Simulation summary

[HSE] HfO2 (Pca21), Ti on Hf's site next to a vacancy of O, charge +1, spin 1/2, on the O site with 4 Hf at a mean 2.18 Å, about C1 symmetry, nucleus: O with 2 Hf at 2.05 to 2.09 Å and 1 Ti at 2.14 Å, 2.14 Å from the atom with the most spin (remark: the electron may be partly the host's own): ¹⁷O A_iso = 1.80 MHz, A_dip(¹⁷O) (A∥ = A_iso + 2A_dip) = -2.37 MHz, nuclear quadrupole coupling constant of ¹⁷O = 2.66 MHz, η = 0.48, Voronoi spin population of the atom = 0.022 electrons, p contribution to the site's PAW-sphere spin magnetisation = 0.002 electrons
[r²SCAN] an extra Au atom in amorphous Ru72B28, relaxed from the largest voids, mean over sites (remark: a learned potential made the glass): net atomic charge of Au from Bader analysis, saddle point of the easiest hop = -0.39 e, VB(Au) at the TS of the lowest-Ea hop = 16.9 Å3, magnetic moment of Au at the saddle point of the jump with the lowest migration barrier = 0 Bohr magnetons, nearest-neighbour distance of Au at the saddle point of the lowest-barrier hop = 2.27 Å